Ta2GaC MAX phase [#194], Sn on the Ga site, 1 in every 8 substituted
functional: mBEEF
remark: doubtful: it includes the strain energy of another functional's geometry
substitution energy: 0.74 eV

Se5 Te1 Zr6 [#189]
functional: HISS+SOC
density of states within about 0.4 eV of the Fermi level: 0.274 states/eV per atom
energy of mixing from ZrTe and ZrSe in the P63/mmc structure: 25.45 meV/atom

ordered NaCl0.8Br0.2 [#12], (010) slab, 8.0 Å thick layer
functional: r2SCAN
ionization energy: 6.44 eV

ordered ZnS0.625Se0.125Te0.25 [#156], neutral Se-on-S antisite defect (site 2 of 5), 48-atom cell, chemical potentials of the pure elements
functional: mBEEF
remark: doubtful: it includes the strain energy of another functional's geometry
formation energy: 0.34 eV

Sb2Te5 [C2/m]
functional: LDA
remark: doubtful: it includes the strain energy of another functional's geometry
formation energy: 0.08 eV per atom

Nb1 Sn1 Ti2 [#225]
functional: r2SCAN
lattice constant a: 6.575 Å

Mo1 Ta3 W2 [#123]
functional: PBEsol+DMFT
largest lasting moment of a d shell in the paramagnet: 0.070 μB
largest instantaneous moment of a d shell: 1.727 μB
mass enhancement of the quasiparticles: 1.020

ordered Ba0.75Ca0.25Mg [#123], In on the Mg site (9-fold site), 1 in every 16 substituted
functional: PBEsol
density of states within about 0.4 eV of the Fermi level: 0.905 states/eV per atom

In1 La1 Sr1 [#194], neutral La-on-In antisite defect, supercell size: 36 atoms
functional: r2SCAN
mean outward shift of the defect site's first shell of neighbours: 0.021 Å
largest shift of a host atom: 0.235 Å

In1 Ni2 Np2 [#127], (100) slab, 10.5 Å thick layer
functional: HSE06
remark: not the ground state; doubtful: it includes the strain energy of another functional's geometry
surface energy: 1.10 J/m²

KCd2F5 [Immm], (100) surface, 3.5 Å film
functional: r2SCAN
ionization energy: 7.25 eV

As1 B1 Nb2 [#194], (11-20) slab, 6.7 Å thick layer
functional: HSE06
density of states within about 0.2 eV of the Fermi level: 0.391 states/eV per atom

In4Ga3P6As [Imm2], Sn substituting for P (site 6 of 6), 1 in 12
functional: r2SCAN
calculated widest gap near the Fermi level: 0.325 eV
calculated gap between filled and empty levels: 0.000 eV

In1 Pd2 Sb1 [#14], (001) slab, 9.2 Å thick layer
functional: r2SCAN
density of states within about 0.2 eV of the Fermi level: 0.371 states/eV per atom

t-HfO2, W on the Hf site, with 25% tungsten
functional: SOGGA
net spin moment of the cell: 2 μB
largest spin moment on one atom: 1.533 μB

Ag2 Ba1 In4 Rh1 [#166], (11-20) slab, 11.5 Å thick layer
functional: r2SCAN
surface energy: 0.64 J/m²